Crystal; Space group; System; Method; Remark; Result
YZrIr; P31m; neutral Ir interstitial, 27-atom cell, from the pure elements; r2SCAN; -; defect formation energy 0.85 eV
Nb₂MoSi₂; P4/mbm, no. 127; -; PET-OMat-S (machine-learned potential); -; "elastic constant C44 131.7 GPa; Poisson's ratio (Hill average) 0.265; longitudinal speed of sound in a polycrystal 6.953 km/s; transverse speed of sound in a polycrystal 3.933 km/s; elastic Debye temperature 521.7 K"
Ba₂MgF₆; P3̄m1, no. 164; (101̄0) facet, 5.0 Å film; vdW-DF2; -; ionization potential 5.92 eV
Ba₃Pd₄Zn₄; I4̄3m, no. 217; (100) facet, 7.9 Å film; optB88-vdW; doubtful: it includes the strain energy of another functional's geometry; surface energy 0.90 J/m²
TaIr₂; I4₁/amd, no. 141; (101) facet, 7.7 Å film; r2SCAN; -; theoretical band gap 0.00 eV
Ga2Al4N3P3; Cm; Si substituting for Ga (4-fold site), 1 in 4; SevenNet-l3i5 (machine-learned potential); -; substitution energy -0.28 eV
B19 TiAu; Pmma; (100) surface, 13.8 Å film; AM05; -; "density of states within about 0.2 eV of the Fermi level 1.286 states/eV per atom; spin polarisation near the Fermi level 1.80 %; largest spin moment on one atom 1.042 μB"
stannite Cu₂HgGeTe₄; -; (100) facet, 6.1 Å film; SevenNet-l3i5 (machine-learned potential); -; surface energy 0.33 J/m²
SrCa₂Te₃; P3̄m1, no. 164; P_Te (next to 6 Ca), 8.33% P; HSE06; -; "theoretical widest gap near the Fermi level 1.332 eV; theoretical gap between filled and empty levels 0.593 eV; net spin moment of the cell 1 μB"
LiH₂AsOF₆; Imma, no. 74; Ag_Li, 1 in 4; PBEsol; -; substitution energy 4.29 eV
NiCu3Al6; P3m1; -; PBEsol; without LO-TO splitting; top optical phonon 376 cm⁻¹
Mg3Cd3S5Se; Pm; Bi substituting for Mg (site 3 of 3), 1 in 6; r2SCAN; -; substitution energy 4.31 eV